Relaxed structures from a DFT study of the aqueous cleavage of the Si-N bond of Si(OH)F2-NHSiH3 (a cluster model of silicon nitride) by HO2⁻ (keeping its O-O bond); 3 further explicit waters

They can include metastable forms and fragments. Learned potentials proposed many of the starting structures.

The reactants' complex (2 F, 12 H, 1 N, 6 O and 2 Si atoms, charge -1, singlet), relaxed in B3LYP-D4 in a continuum of water:
23
pbc="F F F"
O -0.724 -0.467 0.432
Si -0.399 -1.508 1.562
F -1.056 -2.968 1.278
F -1.128 -1.149 2.971
N 1.265 -1.715 1.848
Si 2.586 -0.86 1.116
O -0.285 2.551 -2.264
O -1.283 1.59 -2.672
O -0.067 -0.722 -2.123
O -0.067 2.101 0.366
O -3.025 0.624 -0.546
H -0.303 1.132 0.449
H 1.529 -2.379 2.578
H 2.693 0.546 1.585
H 3.835 -1.573 1.477
H 2.441 -0.826 -0.36
H -0.798 0.717 -2.579
H -0.271 -0.682 -1.143
H 0.899 -0.67 -2.177
H -0.238 2.425 -1.27
H -0.749 2.568 0.872
H -2.262 0.165 -0.116
H -2.594 1.1 -1.282

The products' complex (2 F, 12 H, 1 N, 6 O and 2 Si atoms, charge -1, singlet), relaxed in B3LYP-D4 in a continuum of water:
23
pbc="F F F"
O -2.359 2.576 0.963
Si -1.429 1.332 0.341
F -2.798 0.71 -0.439
F -0.039 1.887 1.154
N 1.678 -1.029 0.288
Si 2.883 0.233 0.2
O -0.345 -0.524 2.063
O -1.395 -0.205 1.128
O -0.667 1.48 -1.153
O -1.665 -2.456 -0.408
O -0.179 -1.047 -2.34
H -1.859 3.186 1.524
H 2.023 -1.936 0.609
H 3.179 0.716 1.57
H 2.331 1.332 -0.623
H 4.162 -0.219 -0.412
H -1.659 -1.658 0.174
H 0.225 1.851 -1.091
H 1.163 -1.179 -0.588
H -2.596 -2.59 -0.638
H 0.437 -0.703 1.448
H -0.729 -1.616 -1.758
H -0.363 -0.141 -2.013

An intermediate (2 F, 12 H, 1 N, 6 O and 2 Si atoms, charge -1, singlet), relaxed in B3LYP-D4 in a continuum of water:
23
pbc="F F F"
O -1.107 0.871 -1.075
Si 0.279 1.207 -0.167
F -0.087 2.897 -0.189
F 0.607 -0.497 -0.134
N 1.817 1.472 -0.911
Si 3 0.293 -1.339
O -2.975 -1.788 -0.918
O -2.081 -1.427 -1.995
O 0.1 1.162 1.515
O -1.07 -2.409 0.868
O -1.449 -0.605 2.926
H -1.621 1.656 -1.313
H 2.049 2.439 -1.128
H 4.143 1.023 -1.953
H 2.518 -0.702 -2.333
H 3.53 -0.469 -0.176
H -1.708 -0.552 -1.685
H -2.337 -2.092 -0.21
H -0.868 0.04 2.449
H -0.391 -1.84 0.448
H -0.09 2.034 1.89
H -0.974 -0.812 3.744
H -1.286 -1.902 1.686

An intermediate (2 F, 12 H, 1 N, 6 O and 2 Si atoms, charge -1, singlet), relaxed in B3LYP-D4 in a continuum of water:
23
pbc="F F F"
O 2.495 -1.861 -0.685
Si 1.097 -1.012 -0.315
F 1.757 0.378 -1.034
F 0.351 -2.408 0.356
N 0.906 -0.143 1.191
Si 1.681 1.36 1.575
O -0.211 -1.096 -1.45
O -0.284 -0.165 -2.548
O -1.928 0.723 1.003
O -1.218 2.039 -1.297
O -2.777 -1.404 -0.581
H 2.457 -2.791 -0.42
H 0.671 -0.725 1.995
H 1.101 2.495 0.815
H 1.45 1.612 3.022
H 3.15 1.362 1.347
H -0.614 0.67 -2.111
H -2.359 -0.04 0.554
H -1.003 0.417 1.137
H -1.523 1.648 -0.438
H -0.47 2.605 -1.054
H -2.883 -2.259 -0.138
H -1.849 -1.404 -0.922

An intermediate (2 F, 12 H, 1 N, 6 O and 2 Si atoms, charge -1, singlet), relaxed in B3LYP-D4 in a continuum of water:
23
pbc="F F F"
O 0.458 -0.205 1.481
Si -1.088 0.118 1.308
F -1.774 -1.072 2.307
F -1.793 1.28 2.253
N -0.714 1.731 0.083
Si 0.347 1.54 -1.352
O -1.75 -0.217 -1.3
O -2.055 -0.571 0.067
O 1.373 -2.251 0.163
O 2.3 1.621 1.839
O -0.366 -2.402 -1.903
H 0.277 -2.411 -1.141
H 1.021 -1.471 0.71
H 0.986 0.217 -1.414
H 1.415 2.562 -1.201
H -0.421 1.846 -2.577
H -0.312 2.425 0.721
H 1.599 0.913 1.681
H 1.344 -3.016 0.756
H -1.618 2.125 -0.203
H 2.943 1.5 1.126
H -1.28 -1.051 -1.604
H -0.893 -3.209 -1.799

An intermediate (2 F, 12 H, 1 N, 6 O and 2 Si atoms, charge -1, singlet), relaxed in B3LYP-D4 in a continuum of water:
23
pbc="F F F"
O 2.071 -0.164 1.156
Si 0.503 -0.734 1.229
F 0.543 -0.89 2.906
F 0.287 -2.355 1.055
N 0.427 -0.562 -0.703
Si 0.427 -2.007 -1.76
O -0.867 0.225 1.407
O -1.574 0.718 0.225
O 2.283 2.432 -0.075
O -3.322 -1.215 -0.239
O -0.424 3.034 -0.184
H 2.51 -0.101 2.019
H 1.154 0.096 -1.007
H 1.627 -2.816 -1.465
H -0.821 -2.754 -1.523
H 0.478 -1.524 -3.159
H -0.481 -0.013 -0.768
H -0.685 3.624 0.538
H -4.17 -0.926 0.126
H 1.324 2.662 -0.103
H 2.307 1.567 0.378
H -0.906 2.163 -0.004
H -2.69 -0.458 -0.051
